LAK on r2SCAN geometries predicts that an O atom (bonded to 2 Ga and 1 Zn; 3.17 Å from the defect) at an O vacancy holding one H (charge -1; as H on metal; the missing O was bonded to 2 Ga and 1 Zn; nearest metals Ga at 1.7 Å, Ga at 2.0 Å, Zn at 2.2 Å, Ga at 3.6 Å and Ga at 3.6 Å) in amorphous Ga-Zn oxide (Ga:Zn = 1:1) (remark: such values missed their lab check; a learned potential made the glass; metals trap two of the electrons) has a ¹⁷O quadrupolar coupling constant C_Q of 4.20 MHz.